Simulation summary

Crystal; Symmetry; System; Functional; Mean atomic volume [A^3/atom]
Mg₂BaN₂; #164; at 12 GPa; PET-OMat-S+D3(BJ) (machine-learned potential); 14.1
Cd₂MgTe₃; #9; -; PET-OMat-S (machine-learned potential); 35.7